DFT results

Formula & Symmetry & Functional & Remark & Calculated smallest direct gap [eV] \\
\hline
hexagonal GST-147 & P-3m1 & hybrid DFT (HSE06) & doubtful: the step to a band edge, which was taken from another method's bands, may not hold here & 0.368 \\
Sn2Ge2SeTe3 & Pm & DFT-PBEsol & - & 0.393 \\